{"formula": "unsupported 7-cation-layer ZrO2 (110) slab cleaved from the cubic Fm-3m phase", "case": "bare slab, symmetry preserved", "xc": "r2SCAN+rVV10", "remark": "not checked against measurements; keeps its phase only while its symmetry is held", "layer-averaged cation Bader charge (cation layer 1 from the surface, mean of top and bottom) [e]": 2.62, "layer-averaged cation Bader charge (cation layer 2 from the surface, mean of top and bottom) [e]": 2.69, "layer-averaged cation Bader charge (cation layer 3 from the surface, mean of top and bottom) [e]": 2.71, "layer-averaged cation Bader charge (cation layer 4 from the surface, mean of top and bottom) [e]": 2.71}
{"formula": "In-Ga-Zn oxide (amorphous, 1:3:2 metal atomic ratio)", "case": "Zn atom (bonded to 4 O; to 3 O without the defect; 3.20 Å from the defect) at an O vacancy (charge +2; the missing O was bonded to 3 Ga; nearest metals Ga at 2.3 Å, Ga at 2.6 Å, Ga at 2.8 Å, Ga at 2.8 Å and Zn at 2.9 Å)", "xc": "DFT (r2SCAN)", "remark": "such values missed their lab check; a learned potential made the glass", "C_Q(⁶⁷Zn) [MHz]": 37.6, "EFG asymmetry parameter η": 0.35}
{"formula": "gas-phase dissociative ionization e⁻ + Y(SMe)3 → Y(SMe)2⁺ + SMe + 2 e⁻", "xc": "ωB97M-V//ωB97X-D3(BJ)", "remark": "not checked against measurements", "thermochemical reaction threshold ΔE(0 K) [eV]": 9.59}
{"formula": "V3GeN", "sg": "Cmcm", "case": "r2SCAN structure, axes a < c < b", "xc": "hybrid DFT (HSE06)", "remark": "a lower, magnetic state may exist", "(ρ₀λ)_a, constant mean free path [×10⁻¹⁶ Ω m²]": 13.5, "b-axis ρ₀λ figure of merit in the constant-mean-free-path approximation [×10⁻¹⁶ Ω m²]": 13.3, "ρ₀λ product along c (constant mean free path approximation) [×10⁻¹⁶ Ω m²]": 13.0, "resistivity times electron mean free path (same λ for all states, from the directional mean of the conductivity) [×10⁻¹⁶ Ω m²]": 13.2}
{"formula": "amorphous phase of InGaZnO4 (3 K/ps quench)", "case": "In atom (bonded to 6 O at 2.01 to 2.29 Å), defect-free, melt-quenched sample 8", "xc": "DFT (r2SCAN)", "remark": "such values missed their lab check, which had only other elements; a learned potential made the glass", "¹¹⁵In nuclear quadrupole coupling constant (C_Q) [MHz]": -306, "EFG asymmetry parameter η": 0.20}
{"formula": "wz-AlN:Ca,Hf with 8.33% Ca and 8.33% Hf as percentages of all cation sites", "case": "(0001) film, biaxial strain ε = -3%, one Al40Ca4Hf4N48 quasirandom cell, no domain walls", "xc": "DFT (PBEsol)", "remark": "the same calculation in r2SCAN+rVV10 missed its lab check", "effective piezoelectric coefficient d33,f of a clamped film along the film normal [pm/V]": 3.29}
{"formula": "MoO2Br2_ads on molybdenum (110)", "xc": "r2SCAN+rVV10//rev-vdW-DF2", "remark": "the same calculation in rev-vdW-DF2 missed its lab check on binding energies", "adsorption free energy in the harmonic approximation at 200 °C and 10 Pa [eV]": -4.62, "adsorption free energy in the harmonic approximation at 300 °C and 10 Pa [eV]": -4.33, "adsorption free energy in the harmonic approximation at 400 °C and 10 Pa [eV]": -4.04}
{"formula": "bare monoclinic HfO2(-111)", "case": "Cl atom (bonded to Hf, and to Hf of the surface; one of 2 alike) of intact adsorbed HfCl4, coverage 0.76 per nm²", "xc": "r2SCAN on r2SCAN+rVV10 geometries", "remark": "partly dissociated, with a bond stretched by over 18%", "ground-state QTAIM charge of Cl [e]": -0.68, "Q_Bader of Cl (final state, incl. core-hole charge) [e]": 0.04, "ΔN_Bader of the adsorbate (core-hole state minus ground state, overestimates charge transfer)": 0.22, "spread of the Cl 2p3/2 initial-state shifts across like atoms (highest minus lowest) [eV]": 0.33}
{"formula": "amorphous InZnO_x (In/Zn = 1/1)", "case": "O atom (of a hydroxyl; neighbours In at 2.25 Å (which has 5 O), In at 2.31 Å (5 O), In at 2.50 Å (5 O); H at 0.973 Å; 0.97 Å from the defect) at interstitial H (charge -1; as a hydroxyl; nearest metals In at 2.6 Å, Zn at 2.6 Å, In at 2.6 Å, Zn at 2.7 Å and In at 2.9 Å)", "xc": "r2SCAN ΔSCF", "remark": "a learned potential made the glass; it may ionize in a larger cell; metals trap two of the electrons, and in HSE06 such forms are almost never as stable as charge +1; without the cell's charged background, about 0.2 eV higher per unit of positive charge", "O 1s core-level shift (CLS) from the mean O binding energy in the pristine film [eV]": 1.07}
{"formula": "nickel monoaluminide", "sg": "#221", "case": "Nb_Ni at the (110) APB, fault vector 1/2[1-11], slid laterally off the ideal configuration", "xc": "DFT (r2SCAN)", "d_min(Nb–X) at the site nearest the fault plane, X = any neighboring atom [angstrom]": 2.566, "Bader charge of Nb far from the fault [e]": -1.24, "nearest-neighbor distance of Nb far from the fault [angstrom]": 2.59, "defect relaxation volume away from the fault, in the bulk-like region [Å³]": 12.1}
{"formula": "wurtzite AlN(0001) capacitor with short-circuited W(110) electrodes", "case": "single-domain slab with 12 cation planes, bcc tungsten strained to fit it, atomically abrupt interfaces", "xc": "LDA on r2SCAN+rVV10 geometries", "remark": "not checked against measurements", "electric field across the film thickness (negative when opposing the polarisation) [MV/cm]": 2.9}
{"formula": "low-cristobalite SiO2(101) carrying 4.9 single silanol (≡Si–OH) sites per nm²", "case": "etch step (*O)3SiCl + HF(g) → (*O)3SiF + HCl(g) (HF replacing Cl), in-plane cell area of 1.63 nm²", "xc": "RPBE//r2SCAN+rVV10", "remark": "not checked against measurements", "adsorption energy of the pre-reaction complex (negative if exothermic) [eV]": -0.41, "reaction energy from separated reactants to separated products [eV]": -0.58, "relative energy of the adsorbed product state (separated reactants = 0) [eV]": -0.66, "desorption energy of the gas-phase product [eV]": 0.07}
{"formula": "pristine RuAl(110)", "case": "surface Ru atom (bonded to H, 6 Al and 4 Ru, and to C and Ga of the adsorbate; 0.2 Å above the adsorbate-free surface's top heavy atom) beside intact adsorbed GaEt3, areal coverage of 1.00 per square nanometer", "xc": "r2SCAN+rVV10", "remark": "partly dissociated, with a bond stretched by over 18%; at best metastable, as a reacted form is lower", "Ru–H bond length [angstrom]": 2.03, "length of the shortest ruthenium–aluminum bond [angstrom]": 2.56, "distance from Ru to its farthest bonded Al neighbor [angstrom]": 2.68, "smallest bond length d(Ru–Ru) [angstrom]": 2.92, "longest Ru–Ru bond length [angstrom]": 3.12, "length of the Ru-C bond to the adsorbed species [angstrom]": 2.60}
{"formula": "bare α-Al2O3(0001)", "case": "C atom (in C6H16NSi; bonded to 3 H and C; one of 4 alike) of reacted SiH3(NiPr2) (split into C6H16NSi (on Al and O) and H (on Al)), coverage 0.73 per nm²", "xc": "PBEsol ΔSCF on r2SCAN+rVV10 geometries", "remark": "not checked against measurements; other products may be lower", "C 1s core-level shift with respect to C bound to 3 H and another C in gaseous SiH3(NiPr2) [eV]": -0.39}
{"formula": "w-Ga0.75Sc0.25N:Lu with Lu at 2.08% of cation sites", "case": "fully relaxed Ga35Sc12LuN48 supercell, one special quasi-random structure", "xc": "HSE06 on r2SCAN+rVV10 geometries", "remark": "this method missed its lab check", "theoretical band gap (counting any defect levels) [eV]": 3.64}
{"formula": "gaseous GeFI3", "case": "name: fluorotriiodogermane", "xc": "r2SCAN-D4//ωB97X-D3(BJ)", "remark": "not checked against measurements", "first adiabatic ionization energy [eV]": 9.33, "adiabatic electron affinity (AEA) [eV]": 2.71}
{"formula": "clean Ru(0001)", "case": "C atom (bonded to H and 2 C, and to Ru of the surface; C-C 1.44 Å, C-surface Ru 2.17 Å; one of 2 alike) of intact adsorbed PhSH, areal coverage of 0.99 per square nanometer", "xc": "r2SCAN ΔSCF on r2SCAN+rVV10 geometries", "remark": "not checked against measurements; at best metastable, as a reacted form is lower", "core-level C 1s binding-energy shift (relative to C bonded to H and 2 C in gaseous PhSH, 1.39 and 1.39 Å from its heavy neighbours, after adding the adsorbate-free surface's work function) [eV]": -1.03, "initial-state part of the C 1s shift (relative to C bonded to H and 2 C in gaseous PhSH, 1.39 and 1.39 Å from its heavy neighbours, after adding the adsorbate-free surface's work function) [eV]": 1.68, "final-state (screening) part of the C 1s shift (relative to C bonded to H and 2 C in gaseous PhSH, 1.39 and 1.39 Å from its heavy neighbours, after adding the adsorbate-free surface's work function) [eV]": -2.71}
{"formula": "vacancy-compensated Y-doped ZrO2 in the antipolar Pbca structure, 6.25% Y on cation sites, 1.56% V_O on O sites", "case": "fully relaxed Zr30Y2O63 supercell, one special quasi-random structure", "xc": "DFT (LDA)", "remark": "not checked against measurements", "relative energy with respect to the ferroelectric Pca2_1 phase [meV per formula unit]": -8.3}
{"formula": "freestanding (001)-oriented Hf0.5Zr0.5O2 thin film 6 cation layers thick, cut from the ferroelectric orthorhombic Pca2_1 phase", "case": "polar axis c, Hf and Zr in alternate planes, at +3% biaxial strain, bare, faces named by its polarization as cut", "xc": "r2SCAN+rVV10", "remark": "not checked against measurements; the film left that phase as it relaxed, and what it became depends on the search", "layer-averaged cation Bader charge (cation layer 1, numbered from the positive face of the polarisation) [e]": 2.58, "layer-averaged cation Bader charge (cation layer 2, numbered from the positive face of the polarisation) [e]": 2.65, "layer-averaged cation Bader charge (cation layer 3, numbered from the positive face of the polarisation) [e]": 2.66, "layer-averaged cation Bader charge (cation layer 4, numbered from the positive face of the polarisation) [e]": 2.66, "layer-averaged cation Bader charge (cation layer 5, numbered from the positive face of the polarisation) [e]": 2.65, "layer-averaged cation Bader charge (cation layer 6, numbered from the positive face of the polarisation) [e]": 2.58}
{"formula": "In-Ga-Zn oxide (amorphous, 2:1:2 metal atomic ratio)", "case": "Zn atom (bonded to 4 O; 3.66 Å from the defect) at an O vacancy (charge 0; the missing O was bonded to 2 In and 2 Zn; nearest metals Zn at 1.6 Å, Zn at 1.7 Å, In at 1.9 Å, In at 2.6 Å and Ga at 3.4 Å)", "xc": "LAK on r2SCAN geometries", "remark": "such values missed their lab check; a learned potential made the glass; the sign means little, as η is near 1", "C_Q(⁶⁷Zn) [MHz]": 26.9}
{"formula": "wurtzite gallium mononitride", "sg": "#186", "case": "Pb-for-Ga substitution (Pb_Ga), charge state +1, free-carrier scattering neglected, defect concentration 1 × 10²⁰ cm⁻³, directionally averaged", "xc": "PBEsol (partly with r2SCAN force constants) + T-matrix and Boltzmann transport", "remark": "the same calculation in r2SCAN missed its lab check on dopants that give free carriers; from a small supercell, whose images affect the defect strongly", "lattice thermal conductivity at 300 K with defect scattering from the mass difference only [W m⁻¹ K⁻¹]": 101}
{"formula": "atomic N adsorbed on Ir(211)", "xc": "rev-vdW-DF2", "remark": "this method missed its lab check", "ΔEf [NH3(g)/H2(g) reference] [eV]": 0.20}
{"formula": "H-covered Si0.5Ge0.5(100) surface (2×1, 1 H on each dimer atom)", "case": "etch step (*Si)GeH3 → *SiH + GeH2(g) (GeH2 leaving; once the site has reacted with 2 H2), site: Ge, initial bonds (Å): H 1.53, H 1.53, H 1.54, Si 2.39, bonds broken: 1.53 and 2.39 Å, cell area: 1.22 nm²", "xc": "rev-vdW-DF2//r2SCAN+rVV10", "remark": "r2SCAN+rVV10 missed its lab check on desorption; may include the relief of strain in an etched pit; one random arrangement of the alloy", "reaction energy ΔE with the products at infinite separation [eV]": 1.87}
{"formula": "Mo(N(CH3)2)4 adsorbed on Si-terminated tetragonal MoSi2(112)", "xc": "r2SCAN+rVV10//rev-vdW-DF2", "remark": "the same calculation in rev-vdW-DF2 missed its lab check; some starts fell apart, so it may be short-lived", "adsorption energy E_ads (negative = bound) [eV]": -1.90, "formation energy ΔEf with respect to solid molybdenum and gaseous CH4, NH3 and H2 [eV]": 8.34}